First-principles data

When Li2KCs3P2 (space group #6) is calculated with DFT (r2SCAN), the min. Cs–1NN distance is 3.576 angstrom and the longest center-to-vertex distance in the Cs coordination polyhedron is 4.641 angstrom.
When cesium hexafluoroosmate(V) (CsOsF6) (space group #148) (+3% [1-100] uniaxial strain) is calculated with hybrid DFT (HSE06) (remark: doubtful: two programs disagree under PBEsol), the min. Cs–1NN distance is 3.185 angstrom, the longest center-to-vertex distance in the Cs coordination polyhedron is 3.384 angstrom and the average transverse strain is -0.580 %.
When Cs2SiS3 (space group C2/m) is calculated with DFT (r2SCAN), the min. Cs–1NN distance is 3.479 angstrom and the longest center-to-vertex distance in the Cs coordination polyhedron is 3.949 angstrom.